IrCuAl2 (P-6m2) by SOGGA11 => resistivity times mean free path, ρλ (in the basal plane) 9.344 10⁻¹⁶ Ω m², resistivity times mean free path, ρλ (along c) 6.830 10⁻¹⁶ Ω m²
Cd4ZnSTe4 (R3m), -1.5% biaxial strain in the (11-20) plane, other dimensions held by DFT-HSE06 => lowest optical phonon at the zone centre (negative if imaginary) 21.94 cm⁻¹
Hf2MoFe (Fm-3m) by HSEsol => calculated band gap 0.00 eV
In2AlGa3Sb6 (P1) by DFT-PBEsol (remark: without LO-TO splitting) => top optical phonon 306 cm-1